We ran r²SCAN on WInO4 (P-1, No. 2) and found that its computed minimum direct band gap is 1.69 eV.

When GaPrBa2S5 (Fmmm, No. 69) is calculated with HSE06 (remark: 4f levels left out), the computed minimum direct band gap is 2.49 eV and the computed Eg (with SOC) is 2.48 eV.

When ordered Mg0.5Cd0.5Te (R3m, No. 160) is calculated with HSE06, the computed minimum direct band gap is 2.15 eV and the computed Eg (with SOC) is 1.86 eV.

When SnHgAg2Te2S2 (C2, No. 5) is calculated with HSE06, the computed minimum direct band gap is 0.58 eV and the computed Eg (with SOC) is 0.48 eV.